Computed values

ZnAl₂GeSe₆ in Pna2₁, #33
functional: r²SCAN+rVV10
theoretical band gap: 2.0 eV

MnCuGe in F-43m, #216
functional: r2SCAN meta-GGA
volume: 16 Å³/atom

MnGa₂ in P4/mmm, #123
functional: r2SCAN meta-GGA
shear modulus: 46 GPa
Young's modulus: 115 GPa

chromium arsenide (CrAs) in P6₃/mmc, #194
functional: r2SCAN meta-GGA
net magnetic moment: 0.0 μB/atom
experiment: CrAs (zincblende, F-43m): saturation moment per atom = 1.5 μB (film, 300 K, epitaxial on GaAs(001), field in plane, SQUID magnetometry)

SrCrN2 in I-42d
functional: r2SCAN meta-GGA
net magnetic moment: 0.5 μB/atom

Fe2CoB2 in P4/mbm
functional: r2SCAN meta-GGA
net magnetic moment: 1.2 μB/atom

NaAlTe₂ in C2/c, #15
functional: r2SCAN meta-GGA
theoretical band gap: 2.1 eV

Al3NbO6 in P1, no spin
functional: r2SCAN meta-GGA
formation energy: -3.1 eV/atom

Cs₁₀MoAs₁₄O₂S₂I₂ in P1, #1
functional: r2SCAN meta-GGA
formation energy: -0.9 eV/atom

MnFe₇ in Im-3m, #229
functional: r2SCAN meta-GGA
formation energy: 0.1 eV/atom

K3Ta2TcO8F in P4/mmm
functional: r2SCAN meta-GGA
volume: 13 Å³/atom

zinc thiogallate (ZnGa₂S₄) in P-42m, #111
functional: DFT (PBEsol)
theoretical band gap: 2.0 eV

BiAuSc₂O₆ in Cmmm, #65
functional: r²SCAN+rVV10
formation energy: -2.4 eV/atom

strontium peroxide (SrO₂) in Pa-3, #205
functional: r2SCAN meta-GGA
formation energy: -2.0 eV/atom
experiment: SrO2 (I4/mmm): formation enthalpy = -631.4 kJ/mol, or -2.181 eV/atom (298 K)

TiMnSi in P-62m, #189
functional: r2SCAN meta-GGA
bulk modulus: 124 GPa

NiMo₆Te₈ in P-1, #2
functional: r2SCAN meta-GGA
net magnetic moment: 0.0 μB/atom